Calculated properties

Task: estimate the rev-vdW-DF2 result for an ordered monolayer of the phosphonic acid C6H2F5O3P (R-PO(OH)2 → RPO3H* + ½ H2, R = pentafluorophenyl) on bare Al(111) (2.9 molecules per nm², 1 per cell) (remark: not checked against measurements).
Answer: substrate work function before coating 4.22 eV